Q: What does r²SCAN give for the (11-22) twin boundary in WC-type TaN?
A: The minimum N–N separation is 2.73 Å, the closest N-Ta approach is 2.05 Å and the minimum Ta–Ta separation is 2.81 Å.